- rhenium ditelluride, neutral Te vacancy (site 2 of 4) in a sheet, 36-atom cell: HISS theoretical largest Eg near the Fermi energy 1.010 eV, theoretical energy gap between occupied and unoccupied states 1.010 eV
- Ta2Nb2Ru (I4/mmm, no. 139), Ti replacing Ta, 1 in 10: GGA-PBEsol near-Fermi-level density of states (DOS, window half-width ≈ 0.4 eV) 0.660 states/eV per atom
- Rb3OI (P63/mmc, no. 194), neutral Rb vacancy, 30-atom cell: LAK net magnetic moment of the simulation cell (spin only) 1 μ_B, highest spin magnetic moment among all atomic sites 0.297 μ_B
- NbMo2Se6 (Cm): r²SCAN+D3(BJ)-ATM volume 21.0 Å³/atom
- HfTa2WC4 (Cm, no. 8): vdW-DF-cx theoretical band gap Eg 0.00 eV
- MgAl2GeN4 (I-42m), (100) surface, 9.0 Å film: r2SCAN meta-GGA conduction band minimum below the vacuum level 5.83 eV
- BaNi2Si(11-20) surface (R-3m, no. 166), 12.0 Å film: HSE06 hybrid DFT theoretical band gap Eg 0.00 eV
- Ba2Sr2Se3Te (I4/mmm, no. 139): HSE06 hybrid DFT shear modulus (VRH average) 23.29 GPa, polycrystalline Young's modulus (Hill) 57.97 GPa, c11 84.53 GPa, c12 12.77 GPa, c13 13.88 GPa, c33 90.50 GPa
- Ir4InSe8 (F-43m), (001) surface, 10.6 Å film: r2SCAN meta-GGA WF 5.29 eV
- SrFe2ZrO6(0 1 0) surface (Pmn21, no. 31), 11.0 Å film: r2SCAN meta-GGA (remark: not the ground state) near-Fermi-level density of states (DOS, window half-width ≈ 0.2 eV) 0.264 states/eV per atom, spin polarisation of the electronic states near the Fermi level -6.54 %, highest spin magnetic moment among all atomic sites 3.876 μ_B
- KTlCdSnTe4 (I222, no. 23): r²SCAN+SOC harmonic mean of the directional hole effective masses 0.690 m0
- Al2B5N7 (Cm, no. 8), neutral Al vacancy, 70-atom cell: r²SCAN+rVV10 average outward displacement of the defect's nearest neighbors 0.169 Å, largest atomic shift in the host crystal 0.886 Å